{"compound": "intermetallic Fe₆GaTl", "space_group": "P4/mmm", "system": "(001) biaxial strain, ε_∥ = +1.5%, ε_⊥ = 0", "method": "GGA-PBEsol", "mean nearest-neighbor separation [Å]": 2.572, "min. Tl–1NN distance [Å]": 2.686, "distance from Tl to its farthest first-shell neighbor [Å]": 2.708}
{"compound": "zinc aluminate", "space_group": "I4₁/amd", "system": "with the lattice vectors of ZnV₂O₄", "method": "GGA-PBEsol", "mean nearest-neighbor separation [Å]": 1.965, "mean distance d_avg of the 6 nearest atoms from the Al site [Å]": 1.962}
{"compound": "niobium germanide (Nb₄Ge₃)", "space_group": "I4/mmm", "system": "with the lattice vectors of Nb₄Sn₃", "method": "r2SCAN meta-GGA", "mean nearest-neighbor separation [Å]": 2.863, "average Ge-site bond length (first coordination sphere) [Å]": 3.134}
{"compound": "intermetallic Ta₂W₃Mo₂", "space_group": "R3̄m", "system": "(0001) biaxial strain, ε_∥ = +2%, ε_⊥ = 0", "method": "r2SCAN meta-GGA", "mean nearest-neighbor separation [Å]": 2.750, "min. Ta–1NN distance [Å]": 2.748, "distance from Ta to its farthest first-shell neighbor [Å]": 3.238}
{"compound": "CoSb₃Se₃S₅", "space_group": "Cm", "method": "r2SCAN+rVV10", "mean nearest-neighbor separation [Å]": 2.460, "lattice constant b [Å]": 7.271, "mean distance d_avg of the 6 nearest atoms from the Co site [Å]": 2.337}
{"compound": "intermetallic La₄IrRh₃Au₂", "space_group": "Cm", "system": "uniaxial [100] strain of +2.25%, laterally clamped", "method": "r2SCAN meta-GGA", "mean nearest-neighbor separation [Å]": 2.797, "min. La–1NN distance [Å]": 2.901, "distance from La to its farthest first-shell neighbor [Å]": 3.524}
{"compound": "indium gallium nitride (InGa₃N₄)", "space_group": "R3m", "system": "+1.5% [0001]/[11̄00] shear strain", "method": "r2SCAN meta-GGA", "mean nearest-neighbor separation [Å]": 1.962, "min. In–1NN distance [Å]": 2.084, "distance from In to its farthest first-shell neighbor [Å]": 2.173}
{"compound": "Zr₄ZnC₂Bi", "space_group": "P6̄m2", "system": "(101̄0) biaxial strain, ε_∥ = +2%, ε_⊥ = 0", "method": "r2SCAN meta-GGA", "mean nearest-neighbor separation [Å]": 2.519, "min. Bi–1NN distance [Å]": 3.202, "distance from Bi to its farthest first-shell neighbor [Å]": 3.461}
{"compound": "ruthenium hafnium vanadium nitride (Ru₂HfVN₄)", "space_group": "R3m", "system": "with the lattice vectors of Al₂HfVN₄", "method": "GGA-PBEsol", "mean nearest-neighbor separation [Å]": 2.002, "mean distance d_avg of the 6 nearest atoms from the Ru site [Å]": 2.114}
{"compound": "Sr₂Ru₂CP₂", "space_group": "C2/m", "system": "with the lattice vectors of Sr₂Fe₂CP₂", "method": "r2SCAN meta-GGA", "mean nearest-neighbor separation [Å]": 2.232, "average Ru-site bond length (first coordination sphere) [Å]": 1.833}
{"compound": "intermetallic V₃Ru₂", "space_group": "C2/c", "system": "with the lattice vectors of V₃Co₂", "method": "r2SCAN meta-GGA", "mean nearest-neighbor separation [Å]": 2.373, "mean distance d_avg of the 12 nearest atoms from the Ru site [Å]": 2.610}
{"compound": "intermetallic Ti₂PtAl₃", "space_group": "P6₃/mmc", "system": "(0001) biaxial strain, ε_∥ = +3%, ε_⊥ = 0", "method": "GGA-PBEsol", "mean nearest-neighbor separation [Å]": 2.658, "min. Pt–1NN distance [Å]": 2.552, "distance from Pt to its farthest first-shell neighbor [Å]": 2.552}
{"compound": "lead mercury zinc sulfide (Pb₃HgZn₃S₇)", "space_group": "R3m", "system": "with the lattice vectors of Cd₃HgZn₃S₇", "method": "HSE06 hybrid DFT", "mean nearest-neighbor separation [Å]": 2.398, "mean distance d_avg of the 4 nearest atoms from the Pb site [Å]": 2.690}
{"compound": "indium orthoniobate", "space_group": "P2/c", "system": "uniaxial [100] strain of +1.6%, laterally clamped", "method": "r2SCAN meta-GGA", "mean nearest-neighbor separation [Å]": 1.962, "min. In–1NN distance [Å]": 2.134, "distance from In to its farthest first-shell neighbor [Å]": 2.266}
{"compound": "Hf₂SnS₅Se", "space_group": "P3m1", "system": "(0001) biaxial strain, ε_∥ = +3%, ε_⊥ = 0", "method": "HSE06+D3", "mean nearest-neighbor separation [Å]": 2.582, "min. Se–1NN distance [Å]": 2.678, "distance from Se to its farthest first-shell neighbor [Å]": 2.678}
{"compound": "sodium lithium tungsten oxide (NaLiWO₄)", "space_group": "I4̄", "system": "with the lattice vectors of NaLiCrO₄", "method": "HSE06 hybrid DFT", "mean nearest-neighbor separation [Å]": 1.868, "mean distance d_avg of the 4 nearest atoms from the W site [Å]": 1.775}
{"compound": "BiSbS3", "system": "sheet", "method": "GGA-PBEsol", "mean nearest-neighbor separation [Å]": 2.657, "geometric thickness (center to center of the outermost atoms) [Å]": 6.535, "a [Å]": 3.921, "lattice constant b [Å]": 6.865, "average S-site bond length (first coordination sphere) [Å]": 2.805}
{"compound": "calcium squarate", "space_group": "I4₁/amd", "system": "uniaxial [100] strain of +1.6%, laterally clamped", "method": "HSE06 hybrid DFT", "mean nearest-neighbor separation [Å]": 1.367, "min. C–1NN distance [Å]": 1.204, "distance from C to its farthest first-shell neighbor [Å]": 1.256}
{"compound": "In2Al5P3Bi4", "space_group": "R3m", "system": "on the lattice of In2Al5P3Sb4", "method": "r2SCAN meta-GGA", "mean nearest-neighbor separation [Å]": 2.531, "mean distance d_avg of the 4 nearest atoms from the Bi site [Å]": 2.687}
{"compound": "titanium platinum nickel silicide (TiPtNi₂Si₄)", "space_group": "Pm", "system": "uniaxial [001] strain of -3%, laterally clamped", "method": "r2SCAN meta-GGA", "mean nearest-neighbor separation [Å]": 2.325, "min. Si–1NN distance [Å]": 2.250, "distance from Si to its farthest first-shell neighbor [Å]": 2.629}
{"compound": "strontium manganese nitride (Sr₃MnN₃)", "space_group": "P6₃/m", "system": "(0001) biaxial strain, ε_∥ = +1%, ε_⊥ = 0", "method": "r2SCAN meta-GGA", "mean nearest-neighbor separation [Å]": 2.136, "min. Sr–1NN distance [Å]": 2.663, "distance from Sr to its farthest first-shell neighbor [Å]": 2.913}
{"compound": "AsH4Br", "space_group": "P4/nmm", "system": "on the lattice of PH4Br", "method": "HSE06+D3", "mean nearest-neighbor separation [Å]": 1.662, "mean distance d_avg of the 4 nearest atoms from the As site [Å]": 1.497}
{"compound": "RbAmO₂F₂", "space_group": "R3̄m", "system": "(112̄0) biaxial strain, ε_∥ = +2.25%, ε_⊥ = 0", "method": "GGA-PBEsol", "mean nearest-neighbor separation [Å]": 2.221, "min. Rb–1NN distance [Å]": 2.906, "distance from Rb to its farthest first-shell neighbor [Å]": 3.144}
{"compound": "Ga₂SeTe₂", "space_group": "Imm2", "system": "uniaxial [100] strain of +2.25%, laterally clamped", "method": "HSE06 hybrid DFT", "mean nearest-neighbor separation [Å]": 2.474, "min. Te–1NN distance [Å]": 2.649, "distance from Te to its farthest first-shell neighbor [Å]": 2.689}
{"compound": "tantalum vanadium carbide (Ta₃VC₄)", "space_group": "Pm3̄m", "system": "uniaxial [001] strain of +1.6%, laterally clamped", "method": "r2SCAN meta-GGA", "mean nearest-neighbor separation [Å]": 2.205, "min. V–1NN distance [Å]": 2.205, "distance from V to its farthest first-shell neighbor [Å]": 2.240}
{"compound": "Ga₂Si₂O₇", "space_group": "C2/m", "system": "with the lattice vectors of In₂Si₂O₇", "method": "GGA-PBEsol", "mean nearest-neighbor separation [Å]": 1.746, "mean distance d_avg of the 6 nearest atoms from the Ga site [Å]": 2.137}
{"compound": "lithium niobium oxide (LiNb₁₃O₃₃)", "space_group": "C2/m", "system": "+0.75% [100]/[010] shear strain", "method": "HSE06 hybrid DFT", "remark": "doubtful: the cells may differ in a second way, such as a distortion that only some of them made, so their differences needn't come from the stated change", "mean nearest-neighbor separation [Å]": 1.861}
{"compound": "intermetallic SrCaPd₈Sn₄", "space_group": "I422", "system": "with the lattice vectors of SrCaNi₈Sn₄", "method": "r2SCAN meta-GGA", "mean nearest-neighbor separation [Å]": 2.617, "mean distance d_avg of the 11 nearest atoms from the Pd site [Å]": 2.743}
{"compound": "NiAs-type chromous sulfide", "space_group": "P6₃/mmc", "system": "with the lattice vectors of TiS", "method": "r2SCAN meta-GGA", "mean nearest-neighbor separation [Å]": 2.476, "mean distance d_avg of the 6 nearest atoms from the Cr site [Å]": 2.476}
{"compound": "yttrium scandium tantalum oxide (Y₃Sc₃Ta₂O₁₄)", "space_group": "C2", "system": "with the lattice vectors of Y₃Lu₃Ta₂O₁₄", "method": "r2SCAN meta-GGA", "mean nearest-neighbor separation [Å]": 2.054, "average Sc-site bond length (first coordination sphere) [Å]": 2.266}
{"compound": "Be2HgZn2Se5", "space_group": "R3m", "system": "+1.5% uniaxial strain along [11-20], other dimensions held", "method": "r2SCAN meta-GGA", "mean nearest-neighbor separation [Å]": 2.358, "min. Hg–1NN distance [Å]": 2.610, "distance from Hg to its farthest first-shell neighbor [Å]": 2.629}
{"compound": "intermetallic UNi₄Al", "space_group": "F4̄3m", "system": "(001) biaxial strain, ε_∥ = +3%, ε_⊥ = 0", "method": "r2SCAN meta-GGA", "mean nearest-neighbor separation [Å]": 2.559, "min. Al–1NN distance [Å]": 2.835, "distance from Al to its farthest first-shell neighbor [Å]": 3.011}